First-principles data

[r²SCAN+rVV10] CHF3 on unpassivated InP(110), undissociated, 0.68 molecules/nm²: shortest adsorbate–surface F–In distance = 2.65 Å, maximum adsorption-induced C–F bond length change = 0.031 Å, maximum adsorption-induced C–H bond length change = -0.001 Å